At the DFT (r2SCAN) level, the (115)[1-10] STGB in C11b MoSi2 (remark: not checked against measurements) shows a work of separation of 3.26 J/m².
At the r²SCAN+rVV10 level, SiH4 adsorbed on fluorinated MgO(111), with 13.1 bridging F per nm² (not dissociated, surface concentration 1.09E14 cm-2) shows a surface deformation energy of 0.00 eV, an adsorbate distortion energy of 0.00 eV, an interaction term of the adsorption energy, with adsorbate and surface in their deformed geometries of -0.16 eV, a nonlocal correlation contribution to the adsorption energy (dispersion) of -0.11 eV, a change in zero-point vibrational energy on adsorption of 0.03 eV and a highest harmonic wavenumber of the adsorbate of 2238 cm⁻¹.